1. K₃O₄V in I4̄2m, tetragonal: DFT (r2SCAN) calculated band gap 4.18 eV
2. BaIn₂Rh₃ in P6mm, hexagonal, spin polarization neglected: DFT (r2SCAN) calculated band gap 0.00 eV
3. InLuTe₂ in R3̄m, rhombohedral: hybrid DFT (HSE06) calculated band gap 0.28 eV
4. KLiSe₂Zn in I4̄m2, tetragonal: GW (G₀W₀@r2SCAN) calculated band gap 3.56 eV
5. O₁₁Sr₇Ti₂ in C2/m, monoclinic: hybrid DFT (HSE06) calculated band gap 4.15 eV
6. Br₂I₂Nb in Immm, orthorhombic: hybrid DFT (HSE06) calculated band gap 1.74 eV
7. CaCoH5 in Immm: DFT-PBE calculated band gap 0.00 eV
8. BiMnRuO6 in P312: DFT (r2SCAN) calculated band gap 0.90 eV